Compound & Symmetry & Case & Method & Remark & Result \\
\hline
SiSSe & C2/m & at 2 GPa & HSE06+D3 & - & longest distance from Si to its first shell of neighbours 2.260 Å; change in volume -14.01 % \\
Ni$_{3}$PdSi$_{4}$ & Amm2, no. 38 & +2% (100) biaxial strain & DFT (r2SCAN) & - & longest distance from Si to its first shell of neighbours 2.963 Å; strain normal to the (100) plane -2.821 % \\
Si2CN4 & Aea2 & -0.5% biaxial strain in the (001) plane & DFT (r2SCAN) & - & longest distance from Si to its first shell of neighbours 1.724 Å; strain normal to the (001) plane 0.168 % \\
CdO$_{5}$SiSn & C2/c, no. 15 & at 8 gigapascals & hybrid DFT (HSE06) & - & longest distance from Si to its first shell of neighbours 1.626 Å; change in volume -6.702 % \\
In$_{2}$O$_{3}$S$_{3}$Si$_{2}$ & P1, no. 1 & - & hybrid DFT (HSE06) & - & longest distance from Si to its first shell of neighbours 1.646 Å \\
GeSi$_{3}$ & P2/m, no. 10 & -1.5% (010) biaxial strain & hybrid DFT (HSE06) & - & longest distance from Si to its first shell of neighbours 2.386 Å; strain normal to the (010) plane 0.718 % \\
CGe$_{2}$Si & Pmm2, no. 25 & +3% (001) biaxial strain & DFT (r2SCAN) & doubtful: the k-mesh, or the interpolation on it, may be too coarse & longest distance from Si to its first shell of neighbours 1.927 Å; strain normal to the (001) plane -2.422 % \\
CGe$_{2}$Si$_{4}$Sn & Pm, no. 6 & +2% (001) biaxial strain & DFT (r2SCAN) & - & longest distance from Si to its first shell of neighbours 2.568 Å; strain normal to the (001) plane -0.861 % \\
In4SiGeS2Te4 & Amm2 & at 1.5 GPa & DFT (PBEsol) & - & longest distance from Si to its first shell of neighbours 2.335 Å; change in volume -3.051 % \\
silicon carbide & I2$_{1}$2$_{1}$2$_{1}$, no. 24 & -0.5% (001) biaxial strain & DFT (r2SCAN) & - & longest distance from Si to its first shell of neighbours 2.221 Å; strain normal to the (001) plane 0.326 % \\
monoclinic Cu$_{2}$S$_{3}$Si & Cc, no. 9 & -1.5% (001) biaxial strain & DFT (r2SCAN) & - & longest distance from Si to its first shell of neighbours 2.250 Å; strain normal to the (001) plane 1.055 % \\
C$_{6}$GeSi$_{3}$ & Cm, no. 8 & at 10 gigapascals & DFT (r2SCAN) & - & longest distance from Si to its first shell of neighbours 1.917 Å; change in volume -4.218 % \\
Si$_{3}$Sn$_{2}$ & Imm2, no. 44 & at 3 gigapascals & DFT (r2SCAN) & - & longest distance from Si to its first shell of neighbours 2.558 Å; change in volume -3.928 % \\
CSi$_{2}$Sn & Fmm2, no. 42 & +3.6% (001) biaxial strain & DFT (r2SCAN) & - & longest distance from Si to its first shell of neighbours 1.942 Å; strain normal to the (001) plane -2.258 % \\
GeSi$_{4}$Sn & Imm2, no. 44 & at 1 gigapascals & DFT (r2SCAN) & - & longest distance from Si to its first shell of neighbours 2.545 Å; change in volume -1.205 % \\
MoTiSiGe3 & C2 & -0.75% biaxial strain in the (010) plane & DFT (r2SCAN) & - & longest distance from Si to its first shell of neighbours 3.338 Å; strain normal to the (010) plane 0.800 % \\
Ge$_{2}$SiSn & Pm, no. 6 & under uniaxial strain of -1% in the [010] direction & DFT (r2SCAN) & - & longest distance from Si to its first shell of neighbours 2.545 Å; mean transverse strain 0.204 % \\
sinoite (disilicon dinitride oxide) & - & -0.8% (100) biaxial strain & DFT (r2SCAN) & - & longest distance from Si to its first shell of neighbours 1.724 Å; strain normal to the (100) plane 0.311 % \\
CdCu$_{2}$S$_{2}$SiTe$_{2}$ & C2, no. 5 & under uniaxial strain of -2% in the [001] direction & hybrid DFT (HSE06) & - & longest distance from Si to its first shell of neighbours 2.160 Å; mean transverse strain 0.770 % \\
Si$_{3}$Sn & Imm2, no. 44 & under uniaxial strain of -1.6% in the [001] direction & hybrid DFT (HSE06) & - & longest distance from Si to its first shell of neighbours 2.543 Å; mean transverse strain 0.327 % \\
AlCoSi & P2$_{1}$/m, no. 11 & at 3 gigapascals & DFT (r2SCAN) & - & longest distance from Si to its first shell of neighbours 2.800 Å; change in volume -1.898 % \\
CSi$_{3}$ & Pmn2$_{1}$, no. 31 & - & DFT (PBEsol) & - & longest distance from Si to its first shell of neighbours 1.957 Å \\
GeSi7 & Pmm2 & +1% uniaxial strain along [001] & DFT (r2SCAN) & - & longest distance from Si to its first shell of neighbours 2.402 Å; mean transverse strain -0.260 % \\
Ge$_{6}$Si$_{3}$Sn & Cm, no. 8 & at 4 gigapascals & hybrid DFT (HSE06) & - & longest distance from Si to its first shell of neighbours 2.544 Å; change in volume -4.668 % \\
MnP-type platinum silicide & - & under uniaxial strain of -1% in the [001] direction & DFT (r2SCAN) & - & longest distance from Si to its first shell of neighbours 2.868 Å; mean transverse strain 0.350 % \\
GeSi$_{2}$ & Imma, no. 74 & - & DFT (PBEsol) & - & longest distance from Si to its first shell of neighbours 2.399 Å \\
open-framework silicon (Si24) & - & under uniaxial strain of -0.8% in the [010] direction & hybrid DFT (HSE06) & - & longest distance from Si to its first shell of neighbours 2.376 Å; mean transverse strain 0.172 % \\
CrB-type CaSi & Cmcm & -3% uniaxial strain along [100] & DFT (r2SCAN) & - & longest distance from Si to its first shell of neighbours 2.446 Å; mean transverse strain 0.695 % \\
SnSi2Ge2 & Cm & at 1 GPa & DFT (r2SCAN) & - & longest distance from Si to its first shell of neighbours 2.589 Å; change in volume -1.331 % \\
Ag$_{2}$CdSeSiTe$_{3}$ & Cm, no. 8 & -3.6% (100) biaxial strain & hybrid DFT (HSE06) & - & longest distance from Si to its first shell of neighbours 2.536 Å; strain normal to the (100) plane 3.188 % \\
GaSiTi & Cmcm, no. 63 & under uniaxial strain of +1.6% in the [010] direction & DFT (r2SCAN) & - & longest distance from Si to its first shell of neighbours 3.215 Å; mean transverse strain -0.300 % \\
HfO$_{7}$Si$_{2}$V & C2, no. 5 & at 1.5 gigapascals & hybrid DFT (HSE06) & - & longest distance from Si to its first shell of neighbours 1.632 Å; change in volume -0.911 % \\